Simulation summary

Task: estimate the r²SCAN result for a Ti₁₁HgB₂₄(22-43) slab (space group R-3m).
Answer: work function 4.45 eV

Q: What does r²SCAN give for Hf₆CoAl₂ (space group P-62m)?
A: The elongation of the equilibrium shape is 1.02, the flatness of the equilibrium shape is 1, the share of the equilibrium shape on its main form of face is 34 %, the mean surface energy of the equilibrium shape is 2.02 J/m², the formation energy of a 5 nm particle is -0.028 eV per atom and the sphericity of the equilibrium shape is 0.97.